With r²SCAN + T-matrix, we obtain for substitutional Ge on the Si site in 4H-SiC (4H polytype, hexagonal (h) Si site, neutral) (remark: not checked against measurements) a frequency of resonant phonon scattering of 6.2 THz.